Computed values

When the etch step (*Ge)GeBr3 + F(g) → *Ge• + GeBr3F(g) (F• breaking the last Ge-Ge back bond; once the site has reacted with 2 Br2) on Ge(100)-(2×1), with one Br on each dimer atom (1.28 nm² cell) is calculated with r2SCAN+rVV10 (remark: this method missed its lab check on barriers; includes the strain of a crowded layer; semilocal DFT tends to lower or remove radicals' barriers), the activation barrier relative to the adsorbed state is 0.06 eV and the transition state energy with respect to the separated reactants is -0.90 eV.
When gaseous SiHFBr2 (name: dibromofluorosilane) is calculated with G0W0@ωB97X-D3(BJ)//ωB97X-D3(BJ), the ionisation energy of occupied level 1, counted from the highest, degenerate levels grouped is 11.2 eV, the ionisation energy of occupied level 2, counted from the highest, degenerate levels grouped is 11.6 eV, the ionisation energy of occupied level 3, counted from the highest, degenerate levels grouped is 12.1 eV, the ionisation energy of occupied level 4, counted from the highest, degenerate levels grouped is 13.4 eV, the ionisation energy of occupied level 5, counted from the highest, degenerate levels grouped is 13.7 eV and the ionisation energy of occupied level 6, counted from the highest, degenerate levels grouped is 16.3 eV.
We ran ωB97M-V/C-PCM//B3LYP-D4 on the aqueous cleavage of the Si-Si bond of Si(OH)3-SiH2F (a cluster model of silicon) by HF (3 further explicit waters, etchant at 1 mol/L, an alternative to the lowest path found, associative path) (remark: this method missed its lab check) and found that its activation free energy at 25 °C (largest rise from the reactants or any earlier minimum) is 81.7 kJ/mol.
When substitutional Si on the Ge site in a freestanding puckered GeS monolayer is calculated with r2SCAN+rVV10 + spin-orbit coupling (remark: one charge is never the lowest in HSE06 (negative U); an unsure charge correction; such values missed their lab check), the (2-/-) double acceptor level above the valence band is 2.32 eV, the (2-/-) double acceptor level below the conduction band is -0.36 eV and the (-1/-2) transition level referenced to vacuum is -3.02 eV.
We ran r2SCAN+rVV10 on the etch step *Ga + *OH + HF(g) + HF(g) → *Ga-F + HF(g) + H2O(g) (HF turning OH into H2O, with a second HF as the proton's relay) on hydroxylated β-Ga2O3(010) with 5.8 terminal and 5.8 bridging OH per nm² (1.37 nm² cell) (remark: the saddle covers only a later part of the step; charges from the smooth valence density) and found that its q_Bader(reacting O) at the TS is -1.34 e.
When atomic Cl on Si-terminated PtSi(011) (b < a < c setting) with 5.1 F per nm² preadsorbed (1.58 nm² cell) is calculated with rev-vdW-DF2 (remark: the surface itself rearranges; the layer rearranges into a higher form than its reference, and a lower one may exist), the smallest bond length between Cl of the adsorbate and Si of the surface is 2.05 angstrom.
When a surface Hf atom (bonded to 4 O, and to 2 Cl of the adsorbate; 0.8 Å below the adsorbate-free surface's top heavy atom) beside intact adsorbed BCl3 on bare monoclinic HfO2(001) (coverage 0.95 per nm²) is calculated with HSE06 ΔSCF on r2SCAN+rVV10 geometries (remark: its lab check passed, but had no case like this; the surface is metastable, as it has a lower form; its calibration, in a metal, may not carry over; at best metastable, as a reacted form is lower; a bond of the surface opens; less sure for a transition metal in a compound), the Hf 4f7/2 BE (vs. E_vac of the adsorbate-free surface, one-point calibration to experiment) is 22.43 eV.
When a Ga atom (neighbours O at 1.87, 1.91 and 1.93 Å; H at 1.55 Å; nearest metal In at 3.04 Å; 1.55 Å from the defect) at an O vacancy holding one H (charge -1; as H on metal; the missing O was bonded to 2 In and 1 Ga; nearest metals In at 1.6 Å, In at 2.1 Å, Ga at 2.4 Å, Zn at 3.6 Å and In at 3.9 Å) in amorphous mixed oxide of indium, gallium and zinc in the atomic proportions 10:1:1 is calculated with DFT (r2SCAN) (remark: such values missed their lab check; a learned potential made the glass; it may ionize in a larger cell; metals trap two of the electrons, and in HSE06 such forms are almost never as stable as charge +1), the NQCC C_Q for Ga-71 is 41.1 MHz and the EFG asymmetry parameter η is 0.55.